Task: estimate the ωB97M-V/C-PCM//B3LYP-D4 result for the aqueous reaction H2O2 + H16GeO2Si9 (SMILES [OH][Ge]1([OH])[SiH]2[SiH2][SiH]3[SiH2][SiH]([SiH2]2)[SiH2][SiH]1[SiH2]3) → H2O + H16GeO3Si9 (SMILES [OH][Ge]1([OH])[O][SiH]2[SiH2][SiH]3[SiH2][SiH]([SiH2]2)[SiH2][SiH]1[SiH2]3) (in pure water, 1 M undissociated molecules, continuum solvation only) (remark: checked against only a few measurements).
Answer: Δ<sub>r</sub>G(25 °C) -431.2 kJ/mol

Task: estimate the LC-ωPBE-D3(BJ)/SMD//B3LYP-D4 result for the process NH<sub>2</sub>OH + SiH<sub>2</sub>(GeH<sub>3</sub>)<sub>2</sub> → SiH(GeH<sub>3</sub>)<sub>2</sub>(ONH<sub>2</sub>) + H<sub>2</sub> in the aqueous phase (in pure water, 1 M undissociated molecules, continuum solvation only) (remark: checked against only a few measurements).
Answer: Δ<sub>r</sub>G(25 °C) -31.6 kJ/mol